Within PET-OMAD-S (machine-learned potential), Al2 Ga1 In1 O6 (#146) (uniaxially strained by -2% along [0001]) is found to have an energy relative to the unstrained cell of 3.381 meV/atom and a uniaxial stress, positive in tension of -5.537 GPa.
Within DFT (PBEsol), Ga (Cmce) (+0.5% biaxial strain in the (100) plane) (remark: doubtful: the k-mesh, or the interpolation on it, may be too coarse) is found to have an energy relative to the unstrained cell of 0.305 meV/atom and a mean in-plane stress, positive in tension of 0.396 GPa.
Within PET-MAD-S 1.6 (machine-learned potential), Hf1 N4 Nb1 Ti2 (#99) ((100) in-plane biaxial strain of +1.5%) is found to have an energy relative to the unstrained cell of 5.945 meV/atom and a mean in-plane stress, positive in tension of 5.944 GPa.
Co1 Fe4 (#69) (uniaxially strained by -2% along [010]) was studied in MACE-MPA-0 (machine-learned potential), where its energy relative to the unstrained cell equals 4.060 meV/atom and its uniaxial stress, positive in tension equals -5.434 GPa.
Within MACE-MPA-0 (machine-learned potential), Cr1 O2 Pd1 (#12) ((010) in-plane biaxial strain of -0.75%) is found to have an energy relative to the unstrained cell of 1.271 meV/atom and a mean in-plane stress, positive in tension of -2.285 GPa.
Bi2 Fe1 O6 Ru1 (#146) (under biaxial strain of +2% in the (0001) plane, other dimensions fixed) was studied in PET-OMat-S (machine-learned potential), where its energy relative to the unstrained cell equals 9.730 meV/atom and its mean in-plane stress, positive in tension equals 5.538 GPa.
Within PET-OMat-S (machine-learned potential), orthorhombic BaCl$_2$ ((100) in-plane biaxial strain of -0.75%) is found to have an energy relative to the unstrained cell of 0.509 meV/atom and a mean in-plane stress, positive in tension of -0.349 GPa.
MgZnHf2O6 (R3) (-0.8% biaxial strain in the (0001) plane) was studied in DFT (PBEsol), where its energy relative to the unstrained cell equals 1.899 meV/atom and its mean in-plane stress, positive in tension equals -3.115 GPa.
normal spinel MnGa$_2$O$_4$ (uniaxially strained by +1.5% along [110]) was studied in MACE-MPA-0+D3(BJ) (machine-learned potential), where its energy relative to the unstrained cell equals 1.205 meV/atom and its uniaxial stress, positive in tension equals 2.318 GPa.
Within PET-OMat-S (machine-learned potential), B20 NiSi (+2% strain along [001], no Poisson relaxation) is found to have an energy relative to the unstrained cell of 3.032 meV/atom and a uniaxial stress, positive in tension of 4.063 GPa.
Within DFT (PBEsol), ordered W$_{0.5}$Mo$_{0.5}$ (#65) (uniaxially strained by +1% along [001]) (remark: doubtful) is found to have an energy relative to the unstrained cell of 1.425 meV/atom.
Within CHGNet 0.3.0 (machine-learned potential), Hf1 Nb1 O6 Pb2 (#123) ((100) in-plane biaxial strain of +1.5%) is found to have an energy relative to the unstrained cell of 5.069 meV/atom and a mean in-plane stress, positive in tension of 3.690 GPa.
Si2 Ti1 V1 (#47) (sheared by +2.4% between the [100] and [010] axes) was studied in PET-OMat-S (machine-learned potential), where its energy relative to the unstrained cell equals 4.097 meV/atom and its shear stress equals 4.020 GPa.
Within MACE-MPA-0 (machine-learned potential), Au1 Co2 Fe1 Ni4 (#25) ((100) in-plane biaxial strain of -2%) is found to have an energy relative to the unstrained cell of 8.050 meV/atom and a mean in-plane stress, positive in tension of -5.607 GPa.
Within DFT (PBEsol), Sc3In2Al3N8 (C2/m) (+3.38% shear strain between [100] and [010]) is found to have an energy relative to the unstrained cell of 6.403 meV/atom and a shear stress of 5.738 GPa.
CuAu-I Ga$_{0.5}$Al$_{0.5}$As (uniaxially strained by +2% along [001]) was studied in DFT-LDA, where its energy relative to the unstrained cell equals 2.146 meV/atom and its uniaxial stress, positive in tension equals 1.617 GPa.
tetragonal perovskite PbTiO$_3$ ((100) in-plane biaxial strain of -2.4%) was studied in DFT (PBE), where its energy relative to the unstrained cell equals 6.551 meV/atom and its mean in-plane stress, positive in tension equals -2.976 GPa.
MnFeGa4O8 (F-43m) (-3.6% uniaxial strain along [110]) was studied in PET-OMat-S (machine-learned potential) (remark: not the ground state), where its energy relative to the unstrained cell equals 7.890 meV/atom and its uniaxial stress, positive in tension equals -6.492 GPa.
Within DFT (PBE), zincblende SiC (under biaxial strain of -3% in the (001) plane, other dimensions fixed) is found to have an energy relative to the unstrained cell of 32.04 meV/atom and a mean in-plane stress, positive in tension of -17.31 GPa.
Within SevenNet-0 (machine-learned potential), alpha-MoGe$_2$ (uniaxially strained by +3% along [001]) is found to have an energy relative to the unstrained cell of 6.297 meV/atom and a uniaxial stress, positive in tension of 3.984 GPa.
Within MACE-MPA-0 (machine-learned potential), Al1 Li1 P3 Ta1 (#40) (sheared by +4.5% between the [001] and [010] axes) is found to have an energy relative to the unstrained cell of 1.630 meV/atom and a shear stress of 0.583 GPa.
Ba2 O7 Ta2 (#74) ((010) in-plane biaxial strain of +2.25%) was studied in DFT (PBE), where its energy relative to the unstrained cell equals 10.32 meV/atom and its mean in-plane stress, positive in tension equals 4.941 GPa.
B3 ZnO ((111) in-plane biaxial strain of -1.5%) was studied in DFT (r2SCAN), where its energy relative to the unstrained cell equals 4.273 meV/atom and its mean in-plane stress, positive in tension equals -3.845 GPa.
Within DFT-LDA, Pb1 S1 Se1 Sn1 (#25) (uniaxially strained by -4.5% along [001]) is found to have an energy relative to the unstrained cell of 8.450 meV/atom and a uniaxial stress, positive in tension of -2.424 GPa.